Computed values

reaction Ti(N(CH$_3$)$_2$)4* → Ti(N(CH$_3$)$_2$)3* + N(CH$_3$)$_2$* on Si-terminated C54-TiSi$_2$(111) precovered with 5.5 I per nm², 1.82 nm² cell | optB88-vdW//rev-vdW-DF2 (remark: the same calculation in rev-vdW-DF2 missed its lab check on clean surfaces' barriers; the barrier may be too high, as the path starts above the reactants' lowest state; the layer rearranges into a higher form than its reference, and a lower one may exist; the clean surface was searched harder than the layer; it binds differently on the clean surface) | ΔΔE_TS (covered − clean, each vs. gas phase): 1.03 eV
non-crystalline Ga$_2$O$_3$, O atom (neighbours Ga at 1.75 Å (which has 3 O), Ga at 1.81 Å (4 O); 2.66 Å from the defect) at an O vacancy (charge +2; the missing O was bonded to 3 Ga; nearest metals Ga at 2.4 Å, Ga at 2.5 Å, Ga at 2.7 Å, Ga at 3.1 Å and Ga at 3.7 Å) | r2SCAN ΔSCF (remark: not checked against measurements; a learned potential made the glass; includes a lasting rearrangement of the glass; without the cell's charged background, about 0.2 eV higher per unit of positive charge) | O 1s XPS binding energy shift vs. the mean over O atoms in the defect-free film: -0.61 eV
α-cristobalite SiO$_2$(101) with 4.9 NH$_2$ per nm², etch step (*O)SiF3 + HF(g) + H2O(g) → *OH + H2O(g) + SiF4(g) (HF breaking the last Si-O back bond, with H2O as the proton's relay; once the site has reacted with 2 HF), 1.63 nm² cell | RPBE//r2SCAN+rVV10 (remark: not checked against measurements; the surface is metastable, as it has a lower form) | energy of reaction for infinitely separated reactants and products: -0.31 eV | net energy change from separated reactants to separated products at the best site located: -0.45 eV | adsorbed product complex energy with respect to the isolated reactants: -0.18 eV
cubic Y$_2$O$_3$ [Ia$\bar{3}$], chlorine replacing oxygen, charge 0, spin 1/2, about C1 symmetry, nucleus: Y with 5 O at 2.18 to 2.44 Å and 1 Cl at 2.64 Å, with the most spin | PBEsol on HSE06 geometries | Voronoi atomic spin population ρ: 0.245 electrons